Computed values

[rev-vdW-DF2//r2SCAN+rVV10] a-Si3N4 with an areal density of 4.3 per nm² for NH2 and 4.3 per nm² for NH, reaction N-H* + Mo(MeCp)(CO)2(NO) → N-Mo(CO)2(NO)* + MeCpH (Mo(MeCp)(CO)2(NO) = dicarbonyl(methylcyclopentadienyl)(nitrosyl)molybdenum), lateral cell area: 1.16 nm² (remark: r2SCAN+rVV10 missed its lab check on barriers; its edge-sharing tetrahedra may be unusually reactive; one patch of a glass that a learned potential made; the slab has a lower form): reaction barrier from the adsorbed state = 1.49 eV, transition-state energy relative to the separated reactants = 0.73 eV
[optB88-vdW//r2SCAN+rVV10] bare Ru(0001), reaction Ru(EtCp)2 → C14H17Ru* + H* (by C-H scission; Ru(EtCp)2 = bis(ethylcyclopentadienyl)ruthenium) at a full inhibitor layer of acetylacetone (enol) (bound by Hacac → C5H7O2* + ½ H2; 2.5 per nm²), 1.57 nm² cell (remark: not checked against measurements; the inhibitors move aside, over an unknown barrier): ΔE, separated reactants → adsorbed products = -0.53 eV
[r2SCAN on HSE06 geometries] alpha-quartz germanium oxide (space group P3121), point defect Vac_Ge, charge -3, spin 1/2, about C1 symmetry, nucleus: O with 2 Ge at 1.74 to 1.91 Å, part of the defect, 3.72 Å from the atom with the most spin (remark: this charge is never the stable one; in a test radical the isotropic part was over 25% off the all-electron value): isotropic hyperfine interaction with the oxygen-17 nucleus = -0.13 MHz, axial component of the ¹⁷O hyperfine tensor, (A∥ − A_iso)/2 = -0.37 MHz
[r2SCAN ΔSCF on r2SCAN+rVV10 geometries] Rh(111) (clean surface), C atom (bonded to O and Co, and to 3 Rh of the surface; one of 2 alike) of intact adsorbed dicobalt hexacarbonyl tert-butylacetylene, surface concentration Γ = 1.01 nm⁻² (remark: its lab check passed, but had no case like this; at best metastable, as a reacted form is lower): C 1s BE (vs. EF, one-point calibration to experiment) = 285.39 eV
[ωB97M-V//PBE0-D3(BJ)] the gas-phase reaction BH2N(C(CH3)(NCH3))(CH3) → BH2N(C(CH3)(N))(CH3) + CH3 (remark: not checked against measurements): enthalpy change for the reaction at 298 K = 316.7 kJ/mol
[PBE0-D3(BJ)//ωB97X-D3(BJ)] gas-phase dissociative ionization e⁻ + SnMe2Br2 → SnMe2Br + Br⁺ + 2 e⁻ (remark: not checked against measurements): thermochemical threshold at 0 K = 15.21 eV
[PBE0-D3(BJ)//ωB97X-D3(BJ)] F-loss channel forming SiBr2⁻ in DEA to gaseous SiFBr2 (remark: not checked against measurements): thermochemical threshold at 0 K = 3.08 eV
[LAK on r2SCAN geometries] amorphous In-Ga-Zn-O (In:Ga:Zn = 5:1:6), Zn atom (bonded to 6 O; to 5 O without the defect; 4.00 Å from the defect) at an O vacancy (charge +2; the missing O was bonded to 2 In and 2 Zn; nearest metals Zn at 1.9 Å, In at 2.2 Å, In at 2.3 Å, Zn at 2.6 Å and Ga at 3.2 Å) (remark: such values missed their lab check; a learned potential made the glass): QCC C_Q for Zn-67 = -23.0 MHz
[transition-state theory on rev-vdW-DF2//r2SCAN+rVV10 (no better than guessing on published processes)] clean Cu(111) compared with amorphous SiO2 with an OH density of 4.1 nm⁻², initial uptake of tetrakis(ethylmethylamido)hafnium after the inhibitor pyridine (100 Pa; a full layer wherever it stays), gas-phase precursor at a pressure of 10 Pa (remark: this method missed its lab check on sticking probabilities; first steps on ideal surfaces, not a film's selectivity; one patch of a glass that a learned potential made; the slab has a lower form; this approach missed its lab check on selectivity; uptake on Cu(111) is rough; uptake on SiO2 may be too high): log10(R_Cu(111)/R_SiO2) for uptake at 150 °C = 0.0, log10(R_Cu(111)/R_SiO2) for uptake at 250 °C = -0.4, log10(R_Cu(111)/R_SiO2) for uptake at 350 °C = -1.5
[r2SCAN + Landauer transport] Σ51 (551)[1-10] symmetric tilt grain boundary in bcc W (remark: this method missed its lab check): Sharvin-corrected specific resistance = 1.22 fΩ m², average probability of electron reflection = 49.7 %, G/A (Landauer) = 0.4080 ×10¹⁵ S/m²
[scalar-relativistic r2SCAN] free pair of neutral tin and antimony atoms, energetically most favorable electronic state identified: energy of the highest occupied orbital at an internuclear distance of 0.8 Å = -2.94 eV, energy of the highest occupied orbital at an internuclear distance of 0.9 Å = -2.03 eV, energy of the highest occupied orbital at an internuclear distance of 1 Å = -2.27 eV, energy of the highest occupied orbital at an internuclear distance of 1.1 Å = -2.77 eV, energy of the highest occupied orbital at an internuclear distance of 1.2 Å = -3.30 eV, energy of the highest occupied orbital at an internuclear distance of 1.3 Å = -3.77 eV
[rev-vdW-DF2] Ga in place of one Ir atom in the top plane of the Ir(111) surface: perpendicular height of gallium measured from the outermost atoms of the clean surface = 0.23 Å, distance of Ga from the ideal lattice position = 0.23 Å, d_min(Ga–Ir) = 2.77 Å, net charge on gallium (Bader partitioning) = 0.59 e, largest atomic displacement in the host lattice = 0.03 Å
[rev-vdW-DF2] bare monoclinic WO3(001), ordered monolayer of the phosphonic acid C12H24F3O3P (R-PO(OH)2 → RPO3H* + H*, R = 12,12,12-trifluorododecyl, H* on a surface anion), 1.84 molecules per nm², 1 per cell (remark: this kind of calculation missed its lab check; such tilts were far too large; protons moved, so the layer isn't quite the equation's product): angle between the chain axis and the surface normal = 69 degrees
[optB88-vdW//r2SCAN+rVV10] bare Cu(111), tricarbonyl(trimethylenemethane)ruthenium adsorbed on a full inhibitor layer of butanethiol (bound by BuSH → C4H9S* + ½ H2; 6.1 per nm²), 1.48 nm² cell (remark: not checked against measurements): energy of molecular adsorption, with negative values meaning bound = -0.44 eV
[r2SCAN with a full core hole] amorphous In-Ga-Zn-O (In:Ga:Zn = 10:1:1), O atom (neighbours In at 2.10 Å (which has 6 O), In at 2.17 Å (7 O), In at 2.26 Å (6 O), In at 2.58 Å (6 O)), no defects, quench #2, broadening = 1 eV, energy calibrated to expt. ZnO peak (remark: not checked against measurements; a learned potential made the glass): absolute height of the 1st of 2 peaks in the oxygen K-edge absorption spectrum = 1.22 Mb, peak absorption cross section at the oxygen K edge (2nd peak out of 2) = 0.73 Mb
[r2SCAN-D4//ωB97X-D3(BJ)] gaseous SnCl2(NH2)2, name: diamidodichlorotin (remark: not checked against measurements): vertical ionization potential = 9.67 eV, AIE = 9.10 eV, vertical electron affinity (VEA) = 0.24 eV, AEA = 1.73 eV, vertical detachment energy (VDE) of the anion = 2.87 eV